Calculated properties

When corundum-type Mg4Ta2O9 ((0001) plane strained biaxially by +1.5%, remaining dimensions unchanged) is calculated with DFT (r2SCAN), the ΔE vs. the undeformed cell is 5.696 meV per atom and the ⟨σ_∥⟩ (tension positive) is 5.963 GPa. We ran MACE-MPA-0 (machine-learned potential) on Mg2PdAl (P4/mmm) (-3.6% [100] uniaxial strain, lateral dimensions fixed) and found that its ΔE vs. the undeformed cell is 6.643 meV per atom and its uniaxial stress (+ tensile, − compressive) is -3.508 GPa.